formula, system, theory, remark, "distance from the Au atom to its nearest neighbour, Se (charge -1) [Å]"
2H-molybdenum diselenide, interstitial Au, r²SCAN+rVV10, this charge state isn't settled, 2.63